tetragonal TiO2 (P42/nmc) | GGA-PBE | min. optical phonon freq. at Γ (imag. as negative): -49.72 cm^-1 | orientationally averaged electronic relative permittivity ε_r,∞: 7.861 | static refractive index n(0) averaged over directions: 2.804 | birefringence Δn (n_e − n_o): -0.479 [observed: TiO2 (phase not stated): refractive index 2.9 (at 488 nm, 298 K); TiO2 (rutile, P42/mnm): electronic permittivity 7 (single crystal, direction not clearly stated), size of the birefringence 0.287 (visible)]
SiGe5Sb8 (Pm) | MACE-MPA-0 (machine-learned potential) | min. optical phonon freq. at Γ (imag. as negative): 29.44 cm^-1